gas-phase reaction Ru(CO)4(PH3) → Ru(CO)3(PH3) + CO
functional: ωB97M-V//PBE0-D3(BJ)
remark: this method missed its lab check
Gibbs free energy of reaction at 700 K and 1 bar: 17 kJ mol⁻¹